DFT results

Na2CuCl3 (P-3m1) by WC → volume 19.8 Å³/atom
ordered Ta0.5Nb0.5C (P4/mmm), (110)-plane biaxial strain: -1.5% by DFT-PBEsol → density of states within about 0.2 eV of the Fermi level 0.325 states/eV per atom, mean Fermi velocity 8.801 10⁵ m/s, energy relative to the unstrained cell 14.55 meV/atom, mean in-plane stress, positive in tension -13.98 GPa
CdI2-type hafnium(IV) sulfide, uniaxial [1-100] strain of -2% by r²SCAN+D3(BJ)-ATM → volume 22.3 Å³/atom
ordered Sn0.5Ge0.5O2 (P2/c), under biaxial strain of +2% in the (001) plane, other dimensions fixed by WC → mean electron effective mass 0.13 m_e
In (Pm-3m) by DFT-PBE (remark: doubtful) → mean Fermi velocity 13.21 10⁵ m/s
ordered Ga2S1.5Te1.5 (Immm), at 1 gigapascals by PET-OMat-S (machine-learned potential) → volume 22.4 Å³/atom
Rb3FeF6 (I4/mmm) by DFT-PBEsol → formation energy -2.51 eV/atom
ordered Sn0.75Si0.25 (P3m1), uniaxial [0001] strain of -2.25% by DFT-PBEsol → density of states within about 0.2 eV of the Fermi level 0.092 states/eV per atom, energy relative to the unstrained cell 4.888 meV/atom, uniaxial stress, positive in tension -2.271 GPa